Simulation summary

- La6Ga2ON in Fm-3m: r2SCAN+rVV10 states at the Fermi level per eV per atom of its element (La 5d) 0.53, states at the Fermi level per eV per atom of its element (La 4f) 0.064, states at the Fermi level per eV per atom of its element (Ga 4s) 0.002, states at the Fermi level per eV per atom of its element (Ga 4p) 0.17, states at the Fermi level per eV per atom of its element (O 2p) 0.022, states at the Fermi level per eV per atom of its element (N 2p) 0.024
- orthorhombic Cd2 Ga2 Gd3 Mg1 Pd1 in Amm2: r²SCAN states at the Fermi level per eV per atom of its element (Gd 5d) 0.78, states at the Fermi level per eV per atom of its element (Gd 4f) 0.043, states at the Fermi level per eV per atom of its element (Pd 4d) 0.091, states at the Fermi level per eV per atom of its element (Cd 4d) 0.013, states at the Fermi level per eV per atom of its element (Ga 4s) 0.014, states at the Fermi level per eV per atom of its element (Ga 4p) 0.53